{"compound": "BaPdLiZn", "space_group": "R3m", "method": "GGA-PBEsol", "calculated bandgap energy [eV]": 0.0}
{"compound": "Au4Cu5Zn", "system": "(100)-oriented film, roughly 13 angstroms thick, using the ordered phase's crystallographic axes, outermost gold atoms replaced by platinum", "method": "r²SCAN", "calculated bandgap energy [eV]": 0.0}
{"compound": "orthorhombic copper cadmium germanium selenide", "system": "(1 1 0) slab, slab thickness = 10.4 Å", "experiment": "bulk Cu2CdGeSe4 (wurtz-stannite, Pmn21): band gap 1.2 eV (300 K, direct)", "method": "HISS", "calculated bandgap energy [eV]": 2.1}
{"compound": "Hf3PtAl3Ge2", "space_group": "P-62m", "system": "(10-10) slab, slab thickness = 11.7 Å", "method": "HSE12s", "calculated bandgap energy [eV]": 0.0}
{"compound": "Sc3Ru2Al", "space_group": "P4/mmm", "system": "(1 1 0) slab, slab thickness = 6.9 Å", "method": "GGA-PBEsol", "calculated bandgap energy [eV]": 0.0}
{"compound": "SrTcO3", "space_group": "C2/m", "system": "(0 0 1) slab, slab thickness = 8.2 Å", "method": "LDA", "remark": "doubtful: the gap is so narrow that the bands may be crossed or inverted", "calculated bandgap energy [eV]": 0.1}
{"compound": "NiAs-type niobium monosulfide", "system": "(11-20) slab, slab thickness = 8.1 Å", "method": "HSE", "calculated bandgap energy [eV]": 0.0}
{"compound": "Pd2Te3", "space_group": "R-3m", "method": "HSE", "calculated bandgap energy [eV]": 0.0}
{"compound": "RbKPtTe2", "space_group": "Imm2", "system": "(100) surface, 4.0 Å film", "method": "vdW-DF2", "calculated bandgap energy [eV]": 0.0}
{"compound": "Li2BaSiTe4", "space_group": "I-42m", "system": "(100) surface, 7.5 Å film", "method": "HSE", "calculated bandgap energy [eV]": 2.5}
{"compound": "ZrSSe", "space_group": "Pnma", "experiment": "ZrSSe (P-3m1): band gap 1.46 eV (single crystal, n-type, approximate)", "method": "rev-vdW-DF2", "calculated bandgap energy [eV]": 0.0}
{"compound": "B2 nickel monoaluminide", "space_group": "Pm-3m", "experiment": "band gap 0 eV (CsCl structure, metallic, no gap)", "method": "GAM", "calculated bandgap energy [eV]": 0.0}
{"compound": "WFePt2", "space_group": "I4/mmm", "system": "(1 0 0) slab, slab thickness = 7.5 Å", "method": "HSE", "calculated bandgap energy [eV]": 0.0}
{"compound": "Sr2Pd2Ag", "space_group": "P4/mbm", "system": "(100) surface, 11.1 Å film", "method": "GGA-PBEsol", "calculated bandgap energy [eV]": 0.0}
{"compound": "CaMgAu2", "space_group": "R-3m", "system": "(11-20) surface, 7.0 Å film", "method": "GGA-PBEsol", "calculated bandgap energy [eV]": 0.0}
{"compound": "SnGeSi2O8", "space_group": "P1", "method": "GGA-PBEsol", "calculated bandgap energy [eV]": 3.3}